Q: What does r²SCAN give for Ga2AsSb [P3m1] (on the lattice of In2AsSb) (remark: without LO-TO splitting)?
A: The highest Γ-point phonon frequency is 191 cm⁻¹.

Task: estimate the SevenNet-0 (machine-learned potential) result for ordered Cd₀.₅Hg₀.₅S₀.₈₇₅Se₀.₁₂₅ [Pm, #6] (remark: without LO-TO splitting).
Answer: highest Γ-point phonon frequency 270 cm⁻¹